DFT results

Y-Pd-Ga compound YPd2Ga [Pnma] by r2SCAN+SOC → DOS near E_F (about ±0.4 eV) 0.484 states/eV per atom